Computed values

PBEsol gives the (100) surface of orthorhombic Rb2NiAs2 (No. 63) (6.8 Å thin film) an IP of 1.54 eV.

HSE06 gives the (11-20) surface of La2AsSb (P63/mmc) (8.8 Å film) an IP of 3.57 eV.